Simulation summary

## (100)-oriented La<sub>4</sub>BBrCl<sub>4</sub> surface in C2/m, monoclinic, film thickness 8.6 Å
PBEsol results
electron work function: 2.9 eV

## orthorhombic CuGeO3 in Pmma, Te substituting for Ge, 1 in 6
PBEsol+DMFT results
remark: not the ground state
largest paramagnetic-state d-shell local moment at long times: 0.907 μ_B
maximum equal-time d-shell moment: 0.963 μ_B

## NbNi<sub>8</sub>, (100)-oriented slab, around 11 Å thick, {110} surface in the parent cubic setting, substitutional Pd on the outermost Ni sites
PBEsol results
electronic density of states near the Fermi level (within about 0.2 eV): 1.240 states/eV per atom
spin polarization ratio near the Fermi energy: -34.68 %
maximum site-projected spin moment: 0.297 μ_B

## (100)-oriented NpOS surface in P4/nmm, tetragonal, film thickness 7.5 Å
PBEsol results
maximum site-projected spin moment: 2.787 μ_B

## SrVO<sub>3</sub> in P2<sub>1</sub>/m, monoclinic, niobium atom occupying a vanadium lattice site, 1-in-6 replacement
HSEsol results
remark: doubtful
computed maximum bandgap in the neighbourhood of the Fermi energy: 1.441 eV

## (10-10)-oriented Pd<sub>2</sub>Ag<sub>7</sub> surface in P-31m, trigonal, film thickness 12.8 Å
r2SCAN results
electron work function: 4.4 eV

## RhIn<sub>6</sub> in P4/mmm, tetragonal, zinc atom occupying an indium lattice site (site 1 of 3), x_Zn = 4.17%
PBEsol+DMFT results
largest paramagnetic-state d-shell local moment at long times: 0.026 μ_B
maximum equal-time d-shell moment: 1.115 μ_B

## Sr<sub>5</sub>InGa<sub>5</sub> in P-6m2, hexagonal
vdW-DF2 results
electronic density of states near the Fermi level (within about 0.4 eV): 0.565 states/eV per atom